First-principles data

Formula & Symmetry & Case & Theory & Remark & Electron affinity (EA) [eV] \\
\hline
Al$_{2}$PAs & Pmn2$_{1}$ & (100) surface plane, 9.8 Å film & HSE06 & - & 3.65 \\
RbLiCl$_{2}$ & Cmcm & (100) surface plane, 6.1 Å film & r2SCAN & - & 1.15 \\
thallium(I) fluoride & Pbcm & two-dimensional crystal, 1 layer & rev-vdW-DF2 & - & 2.34 \\
Tl$_{2}$O$_{2}$ClBr & Pmm2 & two-dimensional crystal, 2 layers & PBEsol+D3 & doubtful & 6.44 \\